Computed values

| formula | functional | remark | (+2/0) transition level standard deviation over sites at the upper edge of the valence band [eV] | σ[ε(+2/0) − Ev] across sites at the VBM [eV] |
|---|---|---|---|---|
| self-trapped holes (a peroxide at charge +2) in amorphous InGaZnO4 of low density (5.53 g/cm³) | HISS | a learned potential made the glass; not checked against measurements, and a related check on crystals missed | 0.23 | 0.21 |